First-principles data

Within DFT-LDA, an ultrathin sheet of gallium selenide (GaSe) (constrained to the GaS lattice) is found to have a calculated min. direct gap of 2.591 eV.

Within PET-OMat-S+D3(BJ) (machine-learned potential), Mg2PBr in R3m (on the lattice of Mg2PI) is found to have a G$_H$ of 7.29 GPa, a Young's modulus (Voigt–Reuss–Hill average) of 18.29 GPa, an elastic tensor component C$_{11}$ of 56.35 GPa, an elastic tensor component C$_{12}$ of 30.76 GPa, an elastic tensor component C$_{13}$ of 2.11 GPa and an elastic tensor component C$_{33}$ of 4.07 GPa.

Within MACE-MPA-0 (machine-learned potential), cubic Au$_2$NiSn in Fm$\bar{3}$m is found to have a lowest optical phonon frequency at Γ (imaginary shown as negative) of 73.36 cm^-1.

Within rev-vdW-DF2, monoclinic Au$_4$N$_3$Br$_2$Cl in C2 (uniaxial strain ∥ [100]: +1.5%) (remark: doubtful) is found to have an electronic density of states near the Fermi level (within about 0.2 eV) of 0.249 states/eV per atom.

Within GGA-PBE, orthorhombic Ba$_3$Ti$_2$SnO$_9$ in Cmmm is found to have a V/N of 13.5 Å^3/atom.

Within GGA-PBEsol, Mn2PBr in Cm (+2% uniaxial strain along [100], other dimensions held) is found to have an electronic density of states near the Fermi level (within about 0.4 eV) of 0.389 states/eV per atom and a maximum site-projected spin moment of 3.722 μ_B.

Within DFT-LDA, monoclinic Cd$_3$Al$_2$SiO$_8$ in Cm is found to have a theoretical density of 5.926 g/cm³, a ⟨d$_{NN}$⟩ of 1.894 Å, an a-axis lattice constant of 17.73 Å, a b-axis length of 3.065 Å, a c-axis lattice parameter of 5.708 Å and a conventional-cell β of 98.45 °.

Within r²SCAN, Al4C2Ge in R3m (at 6 GPa) is found to have a V/N of 13.5 Å^3/atom.

Within PET-OMAD-S (machine-learned potential), SrCaF4 in R-3m (+3% biaxial strain in the (0001) plane, other dimensions held) is found to have a ΔE vs. the undeformed cell of 13.18 meV per atom and an avg. in-plane stress (+ = tension) of 4.493 GPa.

trigonal AuSbPI in P3m1 was studied in PBEsol+D3(BJ), where its calculated energy gap equals 0.00 eV.

Within GGA-PBEsol, tetragonal NaSbTe$_2$ in P4/mmm is found to have a theoretical density of 5.671 g/cm³, a ⟨d$_{NN}$⟩ of 3.052 Å, an a-axis lattice constant of 4.381 Å, a c-axis lattice parameter of 6.103 Å and a minimum distance from Na to any other atom of 3.052 Å. As measured, NaSbTe2 (cubic, Fm-3m) has a density of 5.24 g/cm³ (X-ray density, metastable, quenched).

monoclinic In$_4$AsPSb$_2$ in Pm (uniaxial strain ∥ [100]: -2%) was studied in GGA-PBE, where its distance from In to its farthest first-shell neighbor equals 2.870 Å and its mean lateral strain ε$_{lat}$ equals 0.701 %.

Within LAK, trigonal W$_2$MoReSe$_8$ in P3m1 ((10$\bar{1}$0) biaxial strain, ε = -2.25%) is found to have a magnetic moment per atom of 0.08 μB/atom.

rutile iron(II) fluoride was studied in mBJ, where its average electron effective mass equals 3.07 m_0.

Within GGA-PBE, hexagonal CuNi$_3$In$_2$ in P$\bar{6}$m2 is found to have a formation enthalpy of -0.03 eV/atom.

Within PET-OMAD-S (machine-learned potential), orthorhombic Pt$_3$Zn$_3$GaSn in Amm2 is found to have a formation enthalpy of -0.35 eV/atom.

monoclinic TiV$_3$Co$_4$Si$_4$ in Pm (uniaxial strain ∥ [100]: +1.6%) was studied in GGA-PBEsol, where its V/N equals 12.0 Å^3/atom.

monoclinic ordered NiGe$_{0.5}$Si$_{0.5}$ in P2$_1$/m (uniaxial strain ∥ [100]: +2.4%) was studied in GGA-PBEsol (remark: doubtful), where its ΔE vs. the undeformed cell equals 3.998 meV per atom.

Within GGA-PBE, MoNbRu2 in I4/mmm (+3.6% shear strain between [001] and [110]) is found to have a ⟨d$_{NN}$⟩ of 2.724 Å, a minimum first-shell coordination distance d$_{min}$ of Mo of 2.723 Å and a distance from Mo to its farthest first-shell neighbor of 2.861 Å.

rhombohedral Li$_2$RhPtGa$_4$ in R$\bar{3}$m ((0001) biaxial strain, ε = +1%) was studied in GGA-PBE, where its a-axis lattice constant equals 4.384 Å, its c-axis lattice parameter equals 21.20 Å, its theoretical density equals 8.339 g/cm³, its ⟨d$_{NN}$⟩ equals 2.625 Å, its minimum first-shell coordination distance d$_{min}$ of Rh equals 2.606 Å and its distance from Rh to its farthest first-shell neighbor equals 2.666 Å.

orthorhombic Na$_3$F$_2$Cl in Immm (Imm2 site ordering) was studied in PET-MAD-S 1.6 (machine-learned potential), where its V/N equals 15.6 Å^3/atom.

Within PET-OMat-S (machine-learned potential), tetragonal WTaO$_4$ in P$\bar{4}$2$_1$m (remark: doubtful: it relaxed to a cell whose proportions differ from the given one's by over 8%) is found to have a bulk modulus B$_0$ of 205 GPa.

rhombohedral ordered Mg$_{0.5}$Zn$_{0.5}$O in R$\bar{3}$m (uniaxial strain ∥ [0001]: -3%) was studied in GGA-PBEsol (remark: without LO-TO splitting), where its ω$_{max}$(Γ) equals 545 cm^-1.

PbBi in P-6m2 was studied in SevenNet-0 (machine-learned potential), where its V/N equals 31.8 Å^3/atom.

Within DFT-LDA, orthorhombic NbZr$_3$O$_8$ in Pmm2 is found to have a formation enthalpy of -3.59 eV/atom.

MnS2 in Pnma was studied in LAK, where its electronic density of states near the Fermi level (within about 0.4 eV) equals 0.205 states/eV per atom and its maximum site-projected spin moment equals 2.803 μ_B. In the lab, MnS2 (Pa-3) shows an ordered moment of 5 μB (for Mn, 4.2 K).

Within GGA-PBEsol, tetragonal Sr$_2$CoVO$_6$ in P4/mmm is found to have an a-axis lattice constant of 3.805 Å, a c-axis lattice parameter of 7.542 Å, a theoretical density of 5.796 g/cm³, a ⟨d$_{NN}$⟩ of 2.025 Å, a minimum first-shell coordination distance d$_{min}$ of V of 1.835 Å and a distance from V to its farthest first-shell neighbor of 1.902 Å.

Within HSE06@PBE, Ga5P2As2Sb in Cm (-1.5% biaxial strain in the (001) plane) is found to have a calculated min. direct gap of 1.357 eV.

rhombohedral Bi$_2$SeTe$_2$ in R3m was studied in r2SCAN+D3(BJ), where its structural energy difference relative to the Cm form equals -67.98 meV per atom.

Within rev-vdW-DF2, trigonal TaSiCSn in P3m1 is found to have an electronic density of states near the Fermi level (within about 0.2 eV) of 0.765 states/eV per atom.

tetragonal CdGe$_2$ZnO$_4$ in P4mm (at 3 GPa) was studied in rev-vdW-DF2, where its a-axis lattice constant equals 3.889 Å, its c-axis lattice parameter equals 14.19 Å, its theoretical density equals 5.987 g/cm³, its ⟨d$_{NN}$⟩ equals 2.107 Å and its mean Ge-site bond distance (CN = 4) equals 2.158 Å.

Within GGA-PBEsol, tetragonal Tl$_2$MnGeTe$_4$ in I$\bar{4}$2m ((001) biaxial strain, ε = -1.2%) is found to have a maximum site-projected spin moment of 3.942 μ_B, a ΔE vs. the undeformed cell of 1.047 meV per atom and an avg. in-plane stress (+ = tension) of -0.491 GPa.